First-principles data

According to DFT (r2SCAN), amorphous SiO₂/HfO₂ with a mixed-oxide dipole layer (50% Ba, 50% Ho) (remark: a learned potential made the glass) has a threshold voltage shift of -0.842 V, an added stack thickness Δt of 2.82 angstrom and a formation energy per cation from the crystalline oxide of -0.800 eV. At the r2SCAN+rVV10 with HSE06 band edges level, ZrSe₃ (001) (P2₁/m) with a LiBr (100) (Fm3̄m) overlayer shows a hole barrier from the film into the substrate of -1.26 eV and an electron barrier from the substrate into the film of 3.93 eV. According to r2SCAN+rVV10 with HSE06 band edges, AlN (112̄0) (P6₃mc) contacted by ZrRu (100) (Pm3̄m), lattice match 2 (remark: this method failed a lab check: a barrier's change between two metals on one substrate) has an n-type SBH of 3.13 eV and a p-type SBH of 2.51 eV. At the DFT-LDA level, a (201) slab of Be₂Ni₂OsPa in Cmmm, orthorhombic (no spin) shows a surface energy of 2.40 J m⁻².